First-principles data

WTeSe (C2/m), at a temperature of 300 K; r2SCAN+rVV10; cubic anharmonicity of the forces at classical thermal amplitudes as a percentage of the harmonic term: 14; four-phonon share of heat-carrying phonon scattering in per cent: 2; wave-like tunneling share of κL in percent: 0.00
NaBaScSi₂O₇ (P2₁/m); r2SCAN meta-GGA (remark: without LO-TO splitting); highest-frequency Γ mode without LO–TO splitting: 1048 cm⁻¹